DFT results

At the ωB97X-D3(BJ) level, gaseous Pt(OH)(dmap)⁻ (doublet, anion of: (1-dimethylamino-2-propoxo)(hydroxo)platinum) shows a minimum center–ligand bond length r(Pt–O) of 2.041 Å, a longest center-to-ligand Pt–O distance of 2.064 Å, a Pt-N internuclear distance of 2.270 Å, a min ∠N-Pt-O of 82 degrees, a maximum bond angle θ(N-Pt-O) of 95 degrees and an O-Pt-O bond angle of 176 degrees.